DFT results

HfCl4 adsorbed on amorphous Si2N2O with 1.7 NH2, 3.4 OH and 3.4 NH per nm², coverage 0.85 per nm², intact / ωB97M-V//r2SCAN+rVV10 (remark: not checked against measurements; one small patch, and a learned potential made the glass; the surface is metastable, as it has a lower form) / adsorption energy, negative when adsorption is favourable -1.94 eV
AlMe2(OiPr) adsorbed on amorphous Al2O3 with 7.2 OH per nm², adsorbed as the whole molecule, 0.90 per square nanometre / r2SCAN+rVV10 (remark: not checked against measurements; one small patch, and a learned potential made the glass; counts from the monomer, though the vapour can be largely dimers; the surface is metastable, as it has a lower form; a bond of the surface opens) / adsorption energy, negative when adsorption is favourable -2.58 eV
GeCl4 adsorbed on hydroxylated m-ZrO2(-111), 4.5 bridging OH nm⁻², adsorbed as the whole molecule, 0.75 per square nanometre / rev-vdW-DF2//r2SCAN+rVV10 (remark: not checked against measurements; a bond of the surface opens) / adsorption energy, negative when adsorption is favourable -1.60 eV
HfBr4 on clean monoclinic WO3(001), adsorbed as the whole molecule, 0.92 per square nanometre / ωB97M-V//r2SCAN+rVV10 (remark: not checked against measurements) / adsorption energy, negative when adsorption is favourable -1.64 eV
Ir(111) with adsorbed CF3 and no other surface species or termination layer, adsorbed as the whole molecule, 0.98 per square nanometre / rev-vdW-DF2 (remark: the same calculation in r2SCAN+rVV10 missed its lab check) / adsorption energy, negative when adsorption is favourable -2.34 eV
SiCl2 adsorbed on Si-terminated IrSi(011) (axes b < a < c) / rev-vdW-DF2 (remark: this method missed its lab check; some starts fell apart, so it may be short-lived) / surface binding energy of the adsorbate, Eb (negative if bound) -3.03 eV / formation energy E_f with respect to gaseous HCl, SiH4 and H2 -3.23 eV
MgCp2 adsorbed on amorphous InGaZnO4 with 6.9 OH per nm², adsorbed as the whole molecule, 0.86 per square nanometre / ωB97M-V//r2SCAN+rVV10 (remark: not checked against measurements; partly dissociated, with a bond stretched by over 18%; one small patch, and a learned potential made the glass; the surface is metastable, as it has a lower form; a bond of the surface opens) / adsorption energy, negative when adsorption is favourable -2.09 eV
OH/NiAl(110) adsorption system with a bare substrate, adsorbed as the whole molecule, 1.08 per square nanometre / r2SCAN+rVV10 (remark: this method missed its lab check; a lower site may have been missed) / adsorption energy, negative when adsorption is favourable -3.73 eV
CH4(ads) on CoAl(110) with Al/Co termination / rev-vdW-DF2 (remark: this method missed its lab check) / surface binding energy of the adsorbate, Eb (negative if bound) -0.12 eV
AlCl2F(ads) on RhAl(110) with Al/Rh termination / r2SCAN+rVV10//rev-vdW-DF2 (remark: the same calculation in rev-vdW-DF2 missed its lab check; some starts fell apart, so it may be short-lived) / surface binding energy of the adsorbate, Eb (negative if bound) -2.30 eV / ΔEf [Al(s), HCl(g), HF(g), H2(g) reference] -5.65 eV
AlCl3 adsorbed on amorphous HfO2 (F: 6.7 nm⁻²), adsorbed as the whole molecule, 0.84 per square nanometre / RPA@PBEsol//r2SCAN+rVV10 (remark: not checked against measurements; one small patch, and a learned potential made the glass; counts from the monomer, though the vapour can be largely dimers; the surface is metastable, as it has a lower form) / adsorption energy, negative when adsorption is favourable -2.11 eV
OCHNCO adsorbate on Cu(111) / optB88-vdW//rev-vdW-DF2 (remark: the same calculation in rev-vdW-DF2 missed its lab check) / surface binding energy of the adsorbate, Eb (negative if bound) -0.89 eV / E_f (vs. H2O(g), CH4(g), NH3(g), H2(g)) 4.07 eV
AlCl3 adsorbed on amorphous SiO2 with 2.1 OSiMe3 and 2.1 OH per nm², coverage 0.69 per nm², intact / ωB97M-V//r2SCAN+rVV10 (remark: not checked against measurements; distant slab atoms move, so it may depend on the cell's size; one small patch, and a learned potential made the glass; counts from the monomer, though the vapour can be largely dimers; the surface is metastable, as it has a lower form) / adsorption energy, negative when adsorption is favourable -1.81 eV
MgCp2 adsorbed on bare AlN(10-10), adsorbed as the whole molecule, 1.08 per square nanometre / r2SCAN+rVV10 (remark: not checked against measurements; partly dissociated, with a bond stretched by over 18%) / adsorption energy, negative when adsorption is favourable -3.49 eV
HF adsorbed at a hydroxylated β-Ga2O3(010) surface with 5.8 singly coordinated and 5.8 bridging OH per nm², adsorbed as the whole molecule, 0.73 per square nanometre / rev-vdW-DF2//r2SCAN+rVV10 (remark: not checked against measurements; at best metastable, as a reacted form is lower in r2SCAN+rVV10) / adsorption energy, negative when adsorption is favourable -0.78 eV
DMAC (AlMe2Cl) on bare MgO(100), adsorbed as the whole molecule, 0.71 per square nanometre / r2SCAN+rVV10 (remark: not checked against measurements; counts from the monomer, though the vapour can be largely dimers) / adsorption energy, negative when adsorption is favourable -2.30 eV